First-principles data

Sc3AlN4 (R-3m), (11-20) surface, 7.8 Å film; DFT-PBE; conduction band minimum below the vacuum level 3.10 eV